{"compound": "Ga2O3 with an amorphous structure", "system": "Ga atom (neighbours O at 1.83, 1.94, 2.03 and 2.06 Å; H at 1.62 Å; nearest metal Ga at 3.06 Å; 1.62 Å from the defect) at an O vacancy holding two H (charge 0; as two H on metals; the missing O was bonded to 3 Ga; nearest metals Ga at 1.6 Å, Ga at 2.0 Å, Ga at 2.1 Å, Ga at 3.0 Å and Ga at 3.6 Å)", "method": "DFT (r2SCAN)", "remark": "such values missed their lab check; a learned potential made the glass", "quadrupole coupling C_Q of ⁷¹Ga [MHz]": -35.1, "field-gradient asymmetry η": 0.31}
{"compound": "In-Ga-O in the amorphous phase (In:Ga at. ratio 1:2)", "system": "Ga atom (bonded to 4 O; 2.88 Å from the defect) at an O vacancy holding one H (charge -1; as H on metal; the missing O was bonded to 3 Ga; nearest metals Ga at 1.6 Å, In at 2.2 Å, Ga at 2.3 Å, Ga at 2.9 Å and Ga at 3.4 Å)", "method": "LAK on r²SCAN geometries", "remark": "such values missed their lab check; a learned potential made the glass; metals trap two of the electrons, and in HSE06 such forms are almost never as stable as charge +1", "quadrupole coupling C_Q of ⁷¹Ga [MHz]": 14.8}
{"compound": "Ga-Zn-O in the amorphous phase (Ga:Zn at. ratio 5:1)", "system": "Ga atom (bonded to 4 O at 1.80 to 1.88 Å) (the higher in coupling of 2 such), quenched, defect-free, sample ID 7", "method": "DFT (r2SCAN)", "remark": "such values missed their lab check; a learned potential made the glass", "quadrupole coupling C_Q of ⁷¹Ga [MHz]": 13.5, "field-gradient asymmetry η": 0.42}
{"compound": "In-Ga-O in the amorphous phase (In:Ga at. ratio 1:5)", "system": "Ga atom (bonded to 5 O; 2.32 Å from the defect) at an O vacancy (charge +2; the missing O was bonded to 4 Ga; nearest metals Ga at 2.2 Å, Ga at 2.3 Å, Ga at 3.1 Å, Ga at 3.1 Å and Ga at 3.1 Å)", "method": "HSE06 on r²SCAN geometries", "remark": "such values missed their lab check; a learned potential made the glass; includes a lasting rearrangement of the glass", "quadrupole coupling C_Q of ⁷¹Ga [MHz]": -20.8}